Calculated properties

AuCu2Bi3 (P-3m1), substitutional Li impurity at the Cu site (next to 2 Au and 6 Bi), 8.33% Li | PBE | D(E) averaged from about 0.4 eV below to about 0.4 eV above EF 0.424 states/eV per atom
ordered Ga0.25Al0.75As (P-3m1) | LDA | D(E) averaged from about 0.4 eV below to about 0.4 eV above EF 0.313 states/eV per atom
Hf3NbN4 (Pm-3m) | SCAN | D(E) averaged from about 0.4 eV below to about 0.4 eV above EF 0.362 states/eV per atom
TiNbCN (P-1), neutral Ti on the Nb site, 32-atom cell | vdW-DF-C09 | D(E) averaged from about 0.4 eV below to about 0.4 eV above EF 0.349 states/eV per atom
YCo2B2 (I4/mmm), substitutional Fe impurity at the Co site, 1 in 10 | PBE | D(E) averaged from about 0.4 eV below to about 0.4 eV above EF 0.403 states/eV per atom
NbSiC2 (P63mc), neutral missing C atom (4-fold site), 32-atom cell | r2SCAN | D(E) averaged from about 0.4 eV below to about 0.4 eV above EF 0.322 states/eV per atom
NiRu3Si8 (Pm-3m) | PBEsol (remark: doubtful) | D(E) averaged from about 0.4 eV below to about 0.4 eV above EF 0.490 states/eV per atom
CuAl3 (C2/m), substitutional Sn impurity at the Al site (next to 8 Al and 4 Cu), 1 in 27 | r2SCAN | D(E) averaged from about 0.4 eV below to about 0.4 eV above EF 0.323 states/eV per atom